{"compound": "dissociative ionization of gaseous C₂F₅ into C₂F₄ + F⁺ + 2 e⁻ by electron impact", "system": "parent molecule: pentafluoroethyl radical", "method": "PBE0-D3(BJ)//ωB97X-D3(BJ)", "remark": "not checked against measurements", "thermochemical threshold at 0 K [eV]": 20.58}
{"compound": "dissociative ionization of gaseous BI₂ into BI + I⁺ + 2 e⁻ by electron impact", "method": "CCSD(T)//ωB97X-D3(BJ)", "remark": "not checked against measurements", "thermochemical threshold at 0 K [eV]": 12.23}